Calculated properties

According to r2SCAN, Pt(Co)^{×} in Pt2CoZr [I4/mmm, #139] (36-atom cell, from the pure elements) has a formation energy of -0.95 eV.
According to BLYP, the (11-20) surface plane of GeSi6C [R3m, #160] (5.5 Å film) has a work function of 4.50 eV.
At the WC level, Ga(In) in SnInBaH [P3m1, #156] (11.1% Ga) shows a computed gap between filled and empty levels of 0.198 eV.
According to HSE06, Y4As2SbBi [P2/m, #10] has a density of states within about 0.4 eV of the Fermi level of 0.104 states/eV per atom.
At the optPBE-vdW level, the (010) surface plane of Zn2MgTe3 [Cc, #9] (19.8 Å film) shows an ionization energy of 5.47 eV.
According to r²SCAN+rVV10, γ2-Mn5Al8 [R3m] has a density of states within about 0.4 eV of the Fermi level of 0.476 states/eV per atom, a spin polarisation near the Fermi level of -23.84 % and a largest spin moment on one atom of 3.363 μB.
According to MACE-MPA-0+D3(BJ) (machine-learned potential), the (010) surface plane of Ga2SSeTe [Cc, #9] (10.3 Å film) has a surface energy of 0.69 J/m2.
According to BEEF-vdW, the (001) surface of Pt2AuZn6 [C2/m] (15.7 Å film) (remark: doubtful: it includes the strain energy of another functional's geometry) has a surface energy of 0.96 J/m2.
At the r2SCAN level, ThCs2I6 [P-3m1, #164] (remark: doubtful) shows a hole mass (harmonic mean over directions) of 1.116 m_e.
According to PBEsol, the (101) surface of Co2CuAl4 [I4/mmm] (11.0 Å film) has a density of states within about 0.2 eV of the Fermi level of 0.754 states/eV per atom, a spin polarisation near the Fermi level of -26.84 % and a largest spin moment on one atom of 1.329 μB.
According to r²SCAN+rVV10, Hg(Ga) in GaPt3O8 [R-3m, #166] (1 in 4) has a density of states within about 0.4 eV of the Fermi level of 0.555 states/eV per atom.
According to r2SCAN, ScFeCo2Sb2 [Pmn21] has a net magnetic moment of 0.50 μB/atom.
At the HSE06 level, the (100) surface plane of Sc4Ge2O [I4/mmm, #139] (8.3 Å film) shows a density of states within about 0.2 eV of the Fermi level of 0.714 states/eV per atom.
According to PBEsol, Cu(In)^{×} in In3CuRh2La3 [P31m, #157] (27-atom cell, from the pure elements) has a formation energy of 1.16 eV.
According to r²SCAN+D3(BJ), a neutral Al vacancy (site 1 of 2) in Al4GeSiO10 [Amm2] (48-atom cell, from the pure elements) (remark: doubtful: it includes the strain energy of another functional's geometry) has a formation energy of 13.16 eV.
At the LDA level, C(i)^{×} in Zn6Cu5Pd [Cmmm, #65] (36-atom cell) shows a density of states within about 0.4 eV of the Fermi level of 0.275 states/eV per atom.